Computed values

## wurtzite GaN with Be on 12.5% of the cation sites and Ti on 12.5% of the cation sites, stress-free, one quasi-random Ga36Be6Ti6N48 cell
r2SCAN+rVV10 results
mean N charge state from Bader partitioning, positive for electron loss: -1.72 e